Simulation summary

## Li$_{4}$CuNCl$_{2}$ (Immm)
r2SCAN meta-GGA results
calculated electronic band gap: 1.47 eV

## Li$_{3}$ScAs$_{2}$ (P$\bar{3}$m1), in the Li$_{3}$GdAs$_{2}$ lattice
GGA-PBEsol results
lowest zone-centre optic mode frequency (negative when imaginary): 111.4 1/cm

## InAl$_{2}$PAs$_{2}$ (I$\bar{4}$m2)
DFT-LDA results
remark: without LO-TO splitting
highest-frequency Γ mode without LO–TO splitting: 404 1/cm

## TaV$_{2}$S$_{5}$Se (P3m1)
r2SCAN+D3(BJ) results
total magnetic moment per atom: 0.29 μB/atom

## BaSrZn2Ge2 (P-3m1)
HSE06 hybrid DFT results
calculated electronic band gap: 0.00 eV

## EuAgSn3 (I4mm)
AM05+U+SOC results
D(E) averaged from about 0.2 eV below to about 0.2 eV above E$_{F}$: 0.302 states/eV per atom
largest local spin magnetic moment μ$_{spin}$: 6.752 Bohr magnetons
maximum absolute m$_{orb}$ over all atomic sites: 0.015 Bohr magnetons

## Ca$_{3}$MgN (Pm$\bar{3}$m)
GGA-PBEsol results
lowest zone-centre optic mode frequency (negative when imaginary): 157.8 1/cm
electron-phonon coupling parameter: 0.226
conduction-electron mean free path at 300 K: 8.101 nm

## CaGe$_{2}$Si$_{2}$ (P6$_{3}$/mmc)
GGA-PBEsol results
lowest zone-centre optic mode frequency (negative when imaginary): 74.27 1/cm
ρ$_{ph}$(300 K) in the ab plane: 37.46 micro-ohm cm
phonon resistivity ρ$_{ph}$ parallel to c at T = 300 K: 51.44 micro-ohm cm
electron-phonon coupling parameter: 0.655
conduction-electron mean free path at 300 K: 5.865 nm